Simulation summary

We ran transition-state theory on HSE06-D3(BJ)//r²SCAN+rVV10 with a ωB97M-V cluster correction on the etch step (*Si)2(*SiCl)SiCl + Cl(g) → (*Si)(*SiCl)SiCl2 + *Si• (Cl• breaking the Si-Si back bond; biaxially strained by +2%) on Si(100)-(2×1), with one Cl on each dimer atom (1.23 nm² cell) (remark: r2SCAN+rVV10 missed its lab check on barriers; a barrierless path may exist; semilocal DFT tends to lower or remove radicals' barriers; the saddle may be that of another motion; without the halogen atom's spin-orbit coupling) and found that its common logarithm of the reaction frequency per free site in s⁻¹ at 25 °C, gas supplied at 1 Torr is 5.0, its common logarithm of the reaction frequency per free site in s⁻¹ at 250 °C, gas supplied at 1 Torr is 4.6 and its common logarithm of the reaction frequency per free site in s⁻¹ at 600 °C, gas supplied at 1 Torr is 4.4.
When the etch step (*N)2(*NH)Si(NH2) + HCl(g) → (*N)2(*NH)SiCl + NH3(g) (HCl replacing NH2) on β-Si3N4(0001) surface with 6.0 NH2 and 6.0 NH groups per nm² (surface area of 1.50 nm² per cell) is calculated with transition-state theory on ωB97M-V//r²SCAN+rVV10 (remark: r2SCAN+rVV10 missed its lab check on barriers; a higher saddle may lie on the way; the saddle covers only a later part of the step), the common logarithm of the reaction frequency per free site in s⁻¹ at 250 °C, gas supplied at 1 Torr is -6.8, the common logarithm of the reaction frequency per free site in s⁻¹ at 600 °C, gas supplied at 1 Torr is -3.0, the base-10 logarithm of the forward rate constant in s⁻¹ at 25 °C, with the adsorbed state as the initial state is -17.3, the base-10 logarithm of the forward rate constant in s⁻¹ at 250 °C, with the adsorbed state as the initial state is -4.3 and the base-10 logarithm of the forward rate constant in s⁻¹ at 600 °C, with the adsorbed state as the initial state is 2.7.
We ran transition-state theory on ωB97M-V//r²SCAN+rVV10 with a CCSD(T) cluster correction on the ligand transfer F* + Zn(CH3)2 → CH3* + ZnF(CH3), which hands CH3 to a top Si atom (originally bonded to 3 O and 1 F) on a-SiO2 with an areal fluorine density of 4.1×10¹⁴ cm⁻² (surface area of 1.45 nm² per cell) (remark: r2SCAN+rVV10 missed its lab check on barriers; one patch of a glass that a learned potential made; the surface is metastable, as it has a lower form) and found that its common logarithm of the reaction frequency per free site in s⁻¹ at 150 °C, gas supplied at 1 Torr is -13.3, its common logarithm of the reaction frequency per free site in s⁻¹ at 250 °C, gas supplied at 1 Torr is -10.5, its common logarithm of the reaction frequency per free site in s⁻¹ at 350 °C, gas supplied at 1 Torr is -8.5, its base-10 logarithm of the forward rate constant in s⁻¹ at 150 °C, with the adsorbed state as the initial state is -6.8, its base-10 logarithm of the forward rate constant in s⁻¹ at 250 °C, with the adsorbed state as the initial state is -3.2 and its base-10 logarithm of the forward rate constant in s⁻¹ at 350 °C, with the adsorbed state as the initial state is -0.8.
When the ligand transfer F* + SiCl(CH3)3 → Cl* + SiF(CH3)3, which hands Cl to a top Zr atom (originally bonded to 5 F and 3 O) on fluorinated monoclinic ZrO2(-111), with 18.0 F per nm² (1.33 nm² cell) is calculated with transition-state theory on ωB97M-V//r²SCAN+rVV10 (remark: r2SCAN+rVV10 missed its lab check on barriers; a lower path may exist; the products lie above the transition state; the starting site has a lower form; the surface is metastable, as it has a lower form), the common logarithm of the reaction frequency per free site in s⁻¹ at 150 °C, gas supplied at 1 Torr is -6.3, the common logarithm of the reaction frequency per free site in s⁻¹ at 250 °C, gas supplied at 1 Torr is -5.1, the common logarithm of the reaction frequency per free site in s⁻¹ at 350 °C, gas supplied at 1 Torr is -4.3, the base-10 logarithm of the forward rate constant in s⁻¹ at 150 °C, with the adsorbed state as the initial state is -1.9, the base-10 logarithm of the forward rate constant in s⁻¹ at 250 °C, with the adsorbed state as the initial state is 0.6 and the base-10 logarithm of the forward rate constant in s⁻¹ at 350 °C, with the adsorbed state as the initial state is 2.3.
We ran transition-state theory on rev-vdW-DF2//r²SCAN+rVV10 on the etch step Cl2(g) → Cl (on a further Ge) + Cl (on a further Ge), with the surface's Ge-Ge and Ge-Ge parted, and Ge-H formed (the first reaction of Cl2 near the Ge-Ge back bond of (*Ge)GeCl3; once the site has reacted with 2 HCl) on H-terminated Ge(111) (one H per surface Ge atom) (simulation cell of 1.25 nm²) (remark: r2SCAN+rVV10 missed its lab check on barriers; another bond may react more easily) and found that its decadic logarithm of the barrier-crossing frequency per vacant site in s⁻¹ from the gas at 1 Torr and 25 °C is 2.6, its decadic logarithm of the barrier-crossing frequency per vacant site in s⁻¹ from the gas at 1 Torr and 250 °C is 2.8, its decadic logarithm of the barrier-crossing frequency per vacant site in s⁻¹ from the gas at 1 Torr and 600 °C is 3.1, its log10 of the forward rate constant (s⁻¹) at 25 °C, starting from the adsorbed reactant is 7.3, its log10 of the forward rate constant (s⁻¹) at 250 °C, starting from the adsorbed reactant is 9.6 and its log10 of the forward rate constant (s⁻¹) at 600 °C, starting from the adsorbed reactant is 10.9.
We ran transition-state theory on rev-vdW-DF2//r²SCAN+rVV10 on the reaction SiHCl3(g) → SiCl3* + H* (dissociative adsorption; SiCl3 goes to the Sn atom and H to the Ge atom) at the two atoms of one dimer (bare Ge and bare Sn) on otherwise hydrogen-covered germanium (001)-(2×1) surface (A = 2.56 nm² per surface cell) (remark: r2SCAN+rVV10 missed its lab check on barriers) and found that its log10 of the number of barrier crossings per second per free site from the gas at 1 Torr, 300 °C is -3.1, its log10 of the number of barrier crossings per second per free site from the gas at 1 Torr, 400 °C is -2.4, its log10 of the number of barrier crossings per second per free site from the gas at 1 Torr, 500 °C is -1.9, its base-10 logarithm of the rate constant (s⁻¹) at 300 °C, with the adsorbed state as the initial state is 4.8, its base-10 logarithm of the rate constant (s⁻¹) at 400 °C, with the adsorbed state as the initial state is 5.9 and its base-10 logarithm of the rate constant (s⁻¹) at 500 °C, with the adsorbed state as the initial state is 6.6.
When the etch step *HfCl + HCl(g) → *HfCl-Cl + H (on 1 O), where Cl is shared with Hf (HCl splitting its H-Cl bond; once the site has reacted with 1 HCl) on bare m-HfO2(001) surface (surface area of 1.06 nm² per cell) is calculated with transition-state theory on ωB97M-V//r²SCAN+rVV10 (remark: not checked against measurements; the surface is metastable, as it has a lower form), the common logarithm of the reaction frequency per free site in s⁻¹ at 250 °C, gas supplied at 1 Torr is 4.0, the common logarithm of the reaction frequency per free site in s⁻¹ at 600 °C, gas supplied at 1 Torr is 3.4, the base-10 logarithm of the forward rate constant in s⁻¹ at 25 °C, with the adsorbed state as the initial state is 10.3, the base-10 logarithm of the forward rate constant in s⁻¹ at 250 °C, with the adsorbed state as the initial state is 10.9 and the base-10 logarithm of the forward rate constant in s⁻¹ at 600 °C, with the adsorbed state as the initial state is 11.3.
When the reaction Si2H6(g) → SiH3* + SiH3* (dissociative adsorption; SiH3 goes to the In adatom and SiH3 to the In rest atom) at an adatom and the nearest rest atom (bare In and bare In) on clean InN(0001) 2x2, In adatom model (A = 1.30 nm² per surface cell) is calculated with transition-state theory on RPBE//r²SCAN+rVV10 (remark: r2SCAN+rVV10 missed its lab check on barriers; a lower path may exist; its electronic state is in doubt), the log10 of the number of barrier crossings per second per free site from the gas at 1 Torr, 400 °C is -5.5, the log10 of the number of barrier crossings per second per free site from the gas at 1 Torr, 550 °C is -4.0 and the log10 of the number of barrier crossings per second per free site from the gas at 1 Torr, 700 °C is -2.9.
When the reaction AsH3(g) + Cl* → AsH2* + HCl(g) (exchange with a surface group; the molecule's H atom bonds to the surface group's Cl atom, and the rest of the molecule stays on the surface) at a surface Ga atom at the trench's edge on otherwise clean GaAs(001)-β2(2×4) (a neighbouring As bears H, 2.55 nm² cell) is calculated with transition-state theory on ωB97M-V//r²SCAN+rVV10 (remark: not checked against measurements), the log10 of the number of barrier crossings per second per free site from the gas at 1 Torr, 400 °C is -7.6, the log10 of the number of barrier crossings per second per free site from the gas at 1 Torr, 550 °C is -5.6, the log10 of the number of barrier crossings per second per free site from the gas at 1 Torr, 700 °C is -4.2, the base-10 logarithm of the rate constant (s⁻¹) at 400 °C, with the adsorbed state as the initial state is -2.4, the base-10 logarithm of the rate constant (s⁻¹) at 550 °C, with the adsorbed state as the initial state is 0.4 and the base-10 logarithm of the rate constant (s⁻¹) at 700 °C, with the adsorbed state as the initial state is 2.4.
When the etch step F(g) → F (on the site's own C), with the surface's C-C parted (the first reaction of F• near the C-C back bond of (*C)2(*CF)CF) on diamond(100)-(2×1), with one F on each dimer atom (1.01 nm² cell) is calculated with transition-state theory on r²SCAN+rVV10 (remark: this method missed its lab check on barriers; another bond may react more easily; semilocal DFT tends to lower or remove radicals' barriers), the common logarithm of the reaction frequency per free site in s⁻¹ at 25 °C, gas supplied at 1 Torr is -32.8, the common logarithm of the reaction frequency per free site in s⁻¹ at 250 °C, gas supplied at 1 Torr is -17.2, the common logarithm of the reaction frequency per free site in s⁻¹ at 600 °C, gas supplied at 1 Torr is -8.8 and the base-10 logarithm of the forward rate constant in s⁻¹ at 25 °C, with the adsorbed state as the initial state is -26.9.
We ran transition-state theory on HSE06-D3(BJ)//r²SCAN+rVV10 on the reaction SiH3CH3(g) → SiH2CH3* + H* (dissociative adsorption; SiH2CH3 goes to the P atom and H to the Ge atom) at the two atoms of one dimer (bare Ge and bare P) on 2×1-reconstructed clean Ge(001) (A = 2.56 nm² per surface cell) (remark: r2SCAN+rVV10 missed its lab check on barriers; its electronic state is in doubt) and found that its log10 of the number of barrier crossings per second per free site from the gas at 1 Torr, 300 °C is 2.2, its log10 of the number of barrier crossings per second per free site from the gas at 1 Torr, 400 °C is 2.1 and its log10 of the number of barrier crossings per second per free site from the gas at 1 Torr, 500 °C is 2.0.
We ran transition-state theory on rev-vdW-DF2//r²SCAN+rVV10 on the reaction H2(g) + CH3* → H* + CH4(g) (exchange with a surface group; the molecule's H atom bonds to the surface group's C atom, and the rest of the molecule stays on the surface) at a surface In atom on otherwise clean InAs(110) (a neighbouring As bears H, 1.57 nm² cell) (remark: not checked against measurements) and found that its log10 of the number of barrier crossings per second per free site from the gas at 1 Torr, 400 °C is -5.8, its log10 of the number of barrier crossings per second per free site from the gas at 1 Torr, 550 °C is -4.2 and its log10 of the number of barrier crossings per second per free site from the gas at 1 Torr, 700 °C is -3.0.